First-principles data

compound; system; theory; remark; result
amorphous In-Ga oxide (In:Ga = 1:2); "Ga atom (bonded to 4 O; 3.36 Å from the defect) at interstitial H (charge -1; as a hydroxyl; nearest metals Ga at 2.4 Å, In at 2.8 Å, Ga at 2.9 Å, Ga at 3.1 Å and Ga at 3.4 Å)"; LAK on r2SCAN geometries; "such values missed their lab check; a learned potential made the glass; metals trap two of the electrons, and in HSE06 such forms are almost never as stable as charge +1"; quadrupole coupling C_Q of ⁷¹Ga -14.8 MHz
amorphous oxide of Ga and Zn in the atomic ratio 2:1; "Ga atom (bonded to 4 O; 1.95 Å from the defect) at an O vacancy (charge +2; the missing O was bonded to 2 Ga and 1 Zn; nearest metals Ga at 2.0 Å, Ga at 2.4 Å, Zn at 2.9 Å, Ga at 3.0 Å and Zn at 3.7 Å)"; r²SCAN; "such values missed their lab check; a learned potential made the glass; includes a lasting rearrangement of the glass"; "quadrupole coupling C_Q of ⁷¹Ga -21.8 MHz; field-gradient asymmetry η 0.55"
amorphous oxide of Ga and Zn in the atomic ratio 5:1; Ga atom (bonded to 4 O at 1.84 to 1.89 Å) (the lower in coupling of 2 such), defect-free, quenched sample 7; HSE06 on r2SCAN geometries; "such values missed their lab check; a learned potential made the glass"; quadrupole coupling C_Q of ⁷¹Ga -15.7 MHz
amorphous-phase Ga2O3; Ga atom (bonded to 4 O at 1.80 to 1.83 Å), defect-free, quenched sample 7; r²SCAN; "such values missed their lab check; a learned potential made the glass"; "quadrupole coupling C_Q of ⁷¹Ga 13.5 MHz; field-gradient asymmetry η 0.64"
amorphous InGaZnO_x (In/Ga/Zn molar ratio 2/3/1); Ga atom (bonded to 4 O at 1.79 to 1.88 Å), defect-free, quenched sample 7; r²SCAN; "such values missed their lab check; a learned potential made the glass"; "quadrupole coupling C_Q of ⁷¹Ga -17.3 MHz; field-gradient asymmetry η 0.29"
amorphous InGaZnO_x (In/Ga/Zn molar ratio 3/1/1); "Ga atom (bonded to 4 O; 3.91 Å from the defect) at interstitial H (charge -1; as a hydroxyl; nearest metals Ga at 2.4 Å, Ga at 2.4 Å, In at 3.0 Å, In at 3.0 Å and Zn at 3.3 Å)"; r²SCAN; "such values missed their lab check; a learned potential made the glass; metals trap two of the electrons, and in HSE06 such forms are almost never as stable as charge +1; includes a lasting rearrangement of the glass; the sign means little, as η is near 1"; "quadrupole coupling C_Q of ⁷¹Ga 12.3 MHz; field-gradient asymmetry η 0.99"
amorphous oxide of In and Ga in the atomic ratio 1:5; "Ga atom (bonded to 5 O; 3.59 Å from the defect) at interstitial H (charge -1; as H on metal; nearest metals Ga at 1.6 Å, In at 2.3 Å, Ga at 3.0 Å, In at 3.1 Å and Ga at 3.2 Å)"; LAK on r2SCAN geometries; "such values missed their lab check; a learned potential made the glass; usually not the lowest form at this charge"; quadrupole coupling C_Q of ⁷¹Ga -12.9 MHz
amorphous oxide of Ga and Zn in the atomic ratio 1:1; "Ga atom (bonded to 4 O; 2.68 Å from the defect) at an O vacancy holding one H (charge +1; as H on metal; the missing O was bonded to 2 Ga and 1 Zn; nearest metals Ga at 1.8 Å, Ga at 2.7 Å, Zn at 3.0 Å, Zn at 3.5 Å and Ga at 3.6 Å)"; r²SCAN; "such values missed their lab check; a learned potential made the glass"; "quadrupole coupling C_Q of ⁷¹Ga 33.2 MHz; field-gradient asymmetry η 0.68"
amorphous oxide of Ga and Zn in the atomic ratio 1:5; Ga atom (bonded to 4 O at 1.82 to 1.90 Å), defect-free, quenched sample 5; HSE06 on r2SCAN geometries; "such values missed their lab check; a learned potential made the glass"; quadrupole coupling C_Q of ⁷¹Ga 12.6 MHz
amorphous InGaZnO_x (In/Ga/Zn molar ratio 1/4/1); Ga atom (bonded to 5 O at 1.86 to 2.09 Å), defect-free, quenched sample 8; HSE06 on r2SCAN geometries; "such values missed their lab check; a learned potential made the glass"; quadrupole coupling C_Q of ⁷¹Ga 15.0 MHz
amorphous In-Ga-Zn oxide (In:Ga:Zn = 1:2:1); Ga atom (bonded to 4 O at 1.82 to 1.92 Å), defect-free, quenched sample 5; HSE06 on r2SCAN geometries; "such values missed their lab check; a learned potential made the glass"; quadrupole coupling C_Q of ⁷¹Ga 23.2 MHz
amorphous InGaZnO_x (In/Ga/Zn molar ratio 2/1/3); "Ga atom (bonded to 4 O; 2.98 Å from the defect) at interstitial H (charge +1; as a hydroxyl; nearest metals Zn at 2.4 Å, In at 2.5 Å, Zn at 2.7 Å, In at 2.7 Å and Ga at 3.0 Å)"; r²SCAN; "such values missed their lab check; a learned potential made the glass; includes a lasting rearrangement of the glass"; "quadrupole coupling C_Q of ⁷¹Ga -9.7 MHz; field-gradient asymmetry η 0.84"
amorphous InGaZnO_x (In/Ga/Zn molar ratio 3/1/2); "Ga atom (bonded to 5 O; 3.64 Å from the defect) at an O vacancy holding two H (charge 0; as two H on metals; the missing O was bonded to 1 In and 2 Zn; nearest metals Zn at 2.0 Å, In at 2.0 Å, Zn at 2.3 Å, In at 3.2 Å and Ga at 3.5 Å)"; LAK on r2SCAN geometries; "such values missed their lab check; a learned potential made the glass"; quadrupole coupling C_Q of ⁷¹Ga 5.4 MHz
amorphous oxide of Ga and Zn in the atomic ratio 1:2; "Ga atom (bonded to 4 O; 3.19 Å from the defect) at an O vacancy holding two H (charge +2; as one H on metal and a hydroxyl; the missing O was bonded to 1 Ga and 3 Zn; nearest metals Ga at 1.7 Å, Zn at 2.1 Å, Zn at 2.3 Å, Zn at 2.9 Å and Ga at 3.4 Å)"; LAK on r2SCAN geometries; "such values missed their lab check; a learned potential made the glass; the sign means little, as η is near 1"; quadrupole coupling C_Q of ⁷¹Ga -11.0 MHz
amorphous InGaZnO_x (In/Ga/Zn molar ratio 1/3/2); "Ga atom (bonded to 4 O; to 5 O without the defect; 3.21 Å from the defect) at an O vacancy (charge +2; the missing O was bonded to 2 In, 1 Ga and 1 Zn; nearest metals Zn at 2.2 Å, In at 2.3 Å, In at 2.3 Å, Ga at 2.9 Å and Ga at 3.2 Å)"; r²SCAN; "such values missed their lab check; a learned potential made the glass"; "quadrupole coupling C_Q of ⁷¹Ga 12.2 MHz; field-gradient asymmetry η 0.39"
amorphous InGaZnO_x (In/Ga/Zn molar ratio 5/1/6); "Ga atom (neighbours O at 1.85, 1.86 and 1.91 Å; H at 1.55 Å; nearest metal Zn at 2.96 Å; 1.55 Å from the defect) at an O vacancy holding two H (charge 0; as one H on metal and a hydroxyl; the missing O was bonded to 2 In and 1 Ga; nearest metals Ga at 1.9 Å, In at 2.3 Å, In at 2.5 Å, Zn at 3.2 Å and Zn at 3.8 Å)"; HSE06 on r2SCAN geometries; "such values missed their lab check; a learned potential made the glass; it may ionize in a larger cell"; "quadrupole coupling C_Q of ⁷¹Ga -26.8 MHz; field-gradient asymmetry η 0.35"
amorphous In-Ga oxide (In:Ga = 3:1); "Ga atom (bonded to 5 O; to 6 O without the defect; 2.13 Å from the defect) at an O vacancy (charge 0; the missing O was bonded to 2 In and 1 Ga; nearest metals In at 1.9 Å, In at 2.1 Å, Ga at 2.1 Å, In at 3.4 Å and In at 3.5 Å)"; HSE06 on r2SCAN geometries; "such values missed their lab check; a learned potential made the glass; it may ionize in a larger cell"; quadrupole coupling C_Q of ⁷¹Ga -22.9 MHz
amorphous oxide of In and Ga in the atomic ratio 2:1; "Ga atom (bonded to 5 O; 2.47 Å from the defect) at an O vacancy (charge +2; the missing O was bonded to 2 In and 2 Ga; nearest metals In at 2.1 Å, Ga at 2.2 Å, In at 2.2 Å, Ga at 2.5 Å and Ga at 3.7 Å)"; HSE06 on r2SCAN geometries; "such values missed their lab check; a learned potential made the glass"; quadrupole coupling C_Q of ⁷¹Ga 18.3 MHz